Formula	Space group	System	Method	Remark	WF [eV]	lab value
orthorhombic ruthenium diboride	-	(100)-oriented surface, 14.3 Å film	GAM	-	4.9	-
α-rhombohedral boron	-	(101̄1)-oriented surface, 8.0 Å film	SOGGA	-	4.7	B (phase not stated): work function 4.5 eV (photoelectric)
Hf₆CuZn₅	Immm, #71	(001)-oriented surface, 6.9 Å film	DFT-PBEsol	-	4.4	-
HfPdZn₂	F4̄3m, #216	(110)-oriented surface, 8.9 Å film	DFT-PBEsol	-	4.4	-
Mg₅PdAg₄	-	(101)-cut slab, about 13 Å thick ({510} on the underlying cubic axes), with Au for the outermost Ag	vdW-DF2	-	4.1	-
Au₃In₅Sb	Imm2, #44	(100)-oriented surface, 9.3 Å film	DFT (LDA)	-	4.4	-
Zr₂Al₃	Fdd2, #43	(100)-oriented surface, 4.8 Å film	DFT-HSE06	-	3.9	-
ScV2Ga4	I4/mmm	(101) surface, 16.0 Å film	WC	-	4.7	-
La5Ga2	C2/c	(001) surface, 8.7 Å film	DFT-PBEsol	doubtful: the cells may differ in a second way, such as a distortion that only some of them made, so their differences needn't come from the stated change	2.8	-
Zr₃Ir₂PdAl₃	-	(101̄0)-cut slab, about 12 Å thick (on the ordered crystal's own axes), with Hf for the outermost Zr	DFT-HSE06	-	4.2	-
Zr₆CN₂	P3̄1m, #162	(101̄0)-oriented surface, 9.8 Å film	r2SCAN+SOC	-	3.1	-
Zr₃S₂Se₄	-	substitutional Sb on the Se site (Sb_Se) (site 1 of 2) in a sheet, 1 in 12	TASK	doubtful	5.8	-
Cu₃BiSe₄	Pmn2₁, #31	(110)-oriented surface, 10.4 Å film	r2SCAN+D3(BJ)+SOC	-	5.0	-
Mg₃Y₂Au₄	P3̄m1, #164	(101̄0)-oriented surface, 8.2 Å film	DFT-r2SCAN	doubtful: the cells may differ in a second way, such as a distortion that only some of them made, so their differences needn't come from the stated change	3.4	-
MnAu₃	P6₃/mmc, #194	(0001)-oriented surface, 4.7 Å film	DFT-PBEsol	not the ground state	5.0	-
Au₂CuSn₄	C2/m, #12	(001)-oriented surface, 17.6 Å film	DFT-PBEsol	-	4.4	-